Formula, Space group, Case, Functional, Result, observed
Cu2GaAlO4, Pmma, "neutral O vacancy (next to 1 Al, 1 Cu and 2 Ga), 32-atom cell, from the pure elements", MACE-MPA-0 (machine-learned potential), formation energy E_f 4.95 eV, -
BaPdIn (010) surface, "C2/m, no. 12", 9.5 Å film, PBEsol, computed E_gap 0.00 eV, -
V₃Pt₄Ni, "Pmmm, no. 47", "neutral Pt-site vacancy (next to 4 Ni, 4 Pt and 4 V), 32-atom cell, from the pure elements", r2SCAN, formation energy E_f 2.67 eV, -
Pt₈Au, "I4/mmm, no. 139", "neutral Au-on-Pt antisite (next to 2 Au and 10 Pt), 27-atom cell", r2SCAN, "near-Fermi-level density of states (DOS, window half-width ≈ 0.4 eV) 1.350 states/eV per atom", -
CaPdNiAl₅, "Imm2, no. 44", -, MGGAC, "near-Fermi-level density of states (DOS, window half-width ≈ 0.2 eV) 0.300 states/eV per atom", -
Rh₃In₄, "R3̄m, no. 166", -, PBEsol, bulk modulus 141 GPa, -
GaInAs₂ (110) surface, "Pmc2₁, no. 26", 10.7 Å film, PBEsol, computed minimum direct band gap 0.751 eV, "Ga0.5In0.5As (alloy, F-43m): band gap = 0.72 eV (polycrystal, 300 K, direct, n = 5e16 to 2.5e18 cm-3, photoconductivity)"
Ga4AlP4As, I-4m2, -, r2SCAN, electron effective mass 0.36 mₑ, -